Calculated properties

compound; symmetry; system; functional; remark; result
amorphous InGaZnO4 (a-InGaZnO4); -; "O atom (bonded to 3 In and 1 Zn; to 4 In without the defect; 3.22 Å from the defect) at an O vacancy (charge +2; the missing O was bonded to 1 In and 2 Zn; nearest metals Zn at 2.0 Å, In at 2.2 Å, Zn at 2.4 Å, Ga at 2.7 Å and Ga at 2.7 Å)"; HSE06 on r2SCAN geometries; "such values missed their lab check; a learned potential made the glass"; ¹⁷O quadrupolar coupling constant C_Q 3.68 MHz
free-standing fluorite (Fm-3m) CeO2(100) slab with 6 cation layers; -; +2% equibiaxial strain, adsorbate-free; r2SCAN+rVV10; "the same calculation in HSE06 missed its lab check; the k-mesh can miss a band edge"; bulk-referenced ionization potential (average of the two surfaces) 7.41 eV
the reaction Si2Cl6* → SiCl2SiCl3* + Cl* on Si-terminated CoSi2(111) precovered with 3.4 acac per nm²; -; 1.49 nm² cell, acac: acetylacetonate; optB88-vdW//rev-vdW-DF2; "the same calculation in rev-vdW-DF2 missed its lab check on clean surfaces' barriers; the surface itself rearranges; the layer rearranges into a lower form than its reference; the layer has a lower arrangement that the search missed; counts from the reactant's rearranged layer; the top may be too high, as its layer is in a higher form than the reactant's; the barrier may be too low, as DFT didn't follow the whole path"; E_a from the adsorbed reactant 0.54 eV
bare cubic TaN(100), distorted; -; "O atom (bonded to O, and to Ta of the surface; one of 2 alike) of intact adsorbed O3, coverage 0.65 per nm²"; r2SCAN+rVV10; "the thin slab distorts; the surface is metastable, as it has a lower form; at best metastable, as a reacted form is lower"; "O-O bond distance 1.45 Å; adsorbate–substrate bond distance d(O–Ta) 1.94 Å; height above the topmost non-hydrogen atom of the adsorbate-free surface 1.5 Å"
hexagonal La2O3; -; Cr substituting for La, charge 0, spin 3/2, about Cs symmetry, nucleus: La with 7 O at 2.36 to 2.80 Å, 3.97 Å from the atom with the most spin, mean of 2 alike; DFT-HSE06; -; "spin-up minus spin-down electron count in the atom's Voronoi cell 0.005 electrons; d-projected spin magnetization within the atom's PAW sphere 0.003 electrons; f-orbital spin population in the atom's PAW sphere 0.001 electrons"
ScF3(100) slab at its fivefold-coordinated site; -; "ligand transfer F* + AlCl(CH3)2 → CH3* + AlFCl(CH3), which hands CH3 to a top Sc atom (originally bonded to 5 F; already with 2 CH3 in place of as many F), 1.62 nm^2 surface supercell"; rev-vdW-DF2//r2SCAN+rVV10; "not checked against measurements; other bonds change too; the product has a lower form"; "ΔE_rxn (separated reactants → separated products) 1.45 eV; desorption energy of the volatile product 1.11 eV"
cubic Ir; Fm-3m; freestanding 3.11 nm thick membrane with (111) surface orientation, made, slab of 14 atomic layers, ordered N adlayer (7.8 atoms/nm²) on the top surface, 300 K, transport along [10-1]; PBEsol on rescaled r2SCAN geometries; not checked against measurements; "width-normalized ballistic conductance at ΔE_F = -0.2 eV 59.0 G₀/nm; width-normalized ballistic conductance at ΔE_F = -0.1 eV 59.7 G₀/nm; width-normalized ballistic conductance at ΔE_F = +0.1 eV 57.6 G₀/nm; width-normalized ballistic conductance at ΔE_F = +0.2 eV 57.3 G₀/nm"
thermal ALD of RuAl on Al/Ru-terminated RuAl(110) from Ru(dmbd)(CO)3, then Al(CH3CH(CH2)CH3)3; -; doses: 10 Pa for 2 s then 100 Pa for 10 s, with 5 s purges, dmbd: 2,3-dimethylbutadiene; a mean-field microkinetic model on RPBE//rev-vdW-DF2 (worse than guessing on published processes); "this model missed its lab check; the model has no sink for the precursor's carbon, so any that stays limits growth; no growth of RuAl, with solid C favoured; that may be false, as this functional puts deposition too far uphill"; "net areal density of Al atoms added per cycle at 400 °C 0.0076 atoms/nm²; net areal density of Ru atoms added per cycle at 400 °C 0.00 atoms/nm²"
ordered Hf0.5Zr0.5O2; Pc; pair made of Sr substituting for Hf and Y substituting for Hf, polar orthorhombic phase, Hf and Zr in alternate (001) planes, charge -1, atom: Y with 8 O at 2.11 to 2.61 Å, part of the defect; r2SCAN ΔSCF; such values missed their lab check, which had only other elements; "Y 3d core-level shift with respect to Y_Hf in the -1 charge state 0.10 eV; initial-state component of the Y 3d XPS chemical shift, referenced to yttrium substituting for hafnium in the -1 charge state 0.10 eV; final-state component of the Y 3d CLS (vs. Y_Hf with q = -1) 0.00 eV"
Al(CH3CH(CH2)CH3)(Me-amd) adsorbed on Al-terminated NiAl(100); -; Me-amd: N,N'-dimethylacetamidinate; r2SCAN+rVV10//rev-vdW-DF2; the same calculation in rev-vdW-DF2 missed its lab check; formation energy (reference phases: Al(s), CH4(g), NH3(g), H2(g)) 3.68 eV
amorphous gallium-zinc oxide (1:2 Ga:Zn); -; "Zn atom (bonded to 4 O; 3.36 Å from the defect) (the higher in coupling of 2 such) at an O vacancy holding one H (charge +1; as H on metal; the missing O was bonded to 1 Ga and 3 Zn; nearest metals Ga at 1.7 Å, Zn at 2.2 Å, Zn at 2.3 Å, Zn at 2.6 Å and Zn at 3.4 Å)"; DFT-r2SCAN; "such values missed their lab check; a learned potential made the glass"; "⁶⁷Zn quadrupolar coupling constant C_Q 22.0 MHz; asymmetry parameter η of the electric field gradient tensor 0.39"
CH3CH(CH2)NCHCH adsorbed on the (010) surface of NiSi with mixed Ni/Si termination (lattice parameters b < a < c); -; -; r2SCAN+rVV10//rev-vdW-DF2; the same calculation in rev-vdW-DF2 missed its lab check; ΔE_f (vs. CH4(g), NH3(g), H2(g)) 3.33 eV